formula & symmetry & theory & remark & result \\
\hline
Hg$_{3}$In$_{2}$Se$_{6}$ & R3, No. 146 & Kwant, on bands from HSE06 with spin-orbit coupling & - & peak forward tunnelling current 3.6 log₁₀ of A/cm²; tunnelling resistance at zero bias -5.1 log₁₀ of Ω cm²; tunnelling current at a reverse bias of 0.3 V 5.26 log₁₀ of A/cm² \\
Zn$_{2}$PN$_{3}$ & Cmc2$_{1}$, No. 36 & Kwant, on bands from HSE06 with spin-orbit coupling & or less, for an indirect gap, without phonons & peak forward tunnelling current -6 log₁₀ of A/cm²; tunnelling current at a reverse bias of 0.3 V -6 log₁₀ of A/cm² \\
Mg$_{2}$SnGeN$_{4}$ & Pmn2$_{1}$, No. 31 & Kwant, on bands from HSE06 with spin-orbit coupling & - & peak forward tunnelling current -0.62 log₁₀ of A/cm²; tunnelling resistance at zero bias -1.1 log₁₀ of Ω cm²; tunnelling current at a reverse bias of 0.3 V 1.8 log₁₀ of A/cm² \\
InGeSe$_{3}$ & P-31m, No. 162 & Kwant, on bands from HSE06 with spin-orbit coupling & for an indirect gap, without phonons & peak forward tunnelling current -3.5 log₁₀ of A/cm²; tunnelling resistance at zero bias 1.5 log₁₀ of Ω cm²; tunnelling current at a reverse bias of 0.3 V 2.1 log₁₀ of A/cm² \\
LiCuIn$_{2}$Se$_{4}$ & I-4, No. 82 & Kwant, on bands from HSE06 with spin-orbit coupling & - & peak forward tunnelling current 3.34 log₁₀ of A/cm²; tunnelling resistance at zero bias -4.9 log₁₀ of Ω cm²; tunnelling current at a reverse bias of 0.3 V 5 log₁₀ of A/cm² \\
Ca$_{4}$SiN$_{4}$ & P2$_{1}$/c, No. 14 & Kwant, on bands from HSE06 with spin-orbit coupling & or less & peak forward tunnelling current -6 log₁₀ of A/cm²; tunnelling current at a reverse bias of 0.3 V -6 log₁₀ of A/cm² \\